Calculated properties

When Ti at the Σ3 (111)[1-10] symmetric tilt grain boundary in fcc Al (one solute atom per 0.83 nm²) is calculated with DFT (PBEsol) (remark: the same calculation in r2SCAN missed its lab check; may depend on the cell's size), the segregation energy from a substitutional site in bulk Al (negative if bound) (most stable site) is -0.03 eV.